Simulation summary

| Compound | System | Functional | Remark | σ(ΔEB) over atoms for Ta 4f (initial state) [eV] |
|---|---|---|---|---|
| amorphous Ta2O5 between TiN(001) electrodes with 5.2 more O per nm² | mean line of the regular Ta atoms 3 to 5.5 Å from the metal in the amorphous Ta2O5 in a stack | PBEsol on r2SCAN geometries | one small model of the interface | 0.29 |